DFT results

When an unsupported nanowire of diameter 0.43 nm with its axis along [100], made of cubic TaN in Fm-3m (6 atoms per unit cell, composition Ta3N3) is calculated with RPBE on rescaled r2SCAN geometries (remark: this method missed its lab check on elements' work functions), the work function is 3.63 eV.
When the step Al(CH3)3* → Al(CH3)2* + CH3* on the θ phase of CuAl2, (101) facet, Al/Cu-terminated is calculated with optB88-vdW//rev-vdW-DF2 (remark: this method puts whole depositions too far uphill), the reaction energy (each species adsorbed separately) is -0.32 eV.